Computed values

vaterite LuBO₃ (C2/c) / DFT (r2SCAN) / density: 7.39 g/cm³ / energy above competing phases: -45 meV/atom / cohesive energy: 7.09 eV/atom; vs measured: LuBO3 (phase not stated): density = 6.9 g/cm³
Cr₂P (P2₁/m) / DFT (r2SCAN) / density: 5.62 g/cm³ / energy above competing phases: 157 meV/atom / cohesive energy: 3.70 eV/atom / states at Fermi level: 0.68 per eV per atom
half-Heusler TaFeSb (F-43m) / r2SCAN+rVV10 / density: 11.61 g/cm³ / energy above competing phases: -58 meV/atom / cohesive energy: 5.56 eV/atom
Sr₂Nb₂O₇ (Pnma), nonmagnetic calculation / DFT (r2SCAN) / density: 5.12 g/cm³ / cohesive energy: 6.50 eV/atom; vs measured: Sr2Nb2O7 (Cmc21): density = 5.1 g/cm³ (X-ray density)
AsSe₂ (C2/m) / r2SCAN+rVV10 / density: 4.79 g/cm³ / energy above competing phases: 67 meV/atom / cohesive energy: 2.86 eV/atom
IrAuSn₂ (P3̄m1) / r2SCAN+rVV10 / density: 12.58 g/cm³ / energy above competing phases: 10 meV/atom / cohesive energy: 4.81 eV/atom / states at Fermi level: 0.37 per eV per atom
TiGe2F8 (P21/c) / r2SCAN+rVV10 / density: 3.90 g/cm³ / energy above competing phases: 2 meV/atom / cohesive energy: 4.70 eV/atom
CsRbGd₂O₄ (P6̄m2) / DFT (r2SCAN) / density: 6.74 g/cm³ / energy above competing phases: 1 meV/atom / cohesive energy: 5.44 eV/atom
Na2LuBiTe4 (P2/c) / r2SCAN+rVV10 / density: 6.25 g/cm³ / energy above competing phases: 6 meV/atom / cohesive energy: 3.49 eV/atom
CsTi₂₈B₃₂O₈N₈ (P6̄m2) / r2SCAN+rVV10 / density: 4.40 g/cm³ / energy above competing phases: 28 meV/atom / cohesive energy: 6.86 eV/atom / states at Fermi level: 0.19 per eV per atom
ScNbCoAl₃ (P6₃mc) / DFT (r2SCAN) / density: 4.88 g/cm³ / energy above competing phases: 62 meV/atom / cohesive energy: 4.77 eV/atom / states at Fermi level: 0.48 per eV per atom
NaSc6RhI12 (R-3) / r2SCAN+rVV10 / density: 4.82 g/cm³ / energy above competing phases: 17 meV/atom / cohesive energy: 3.80 eV/atom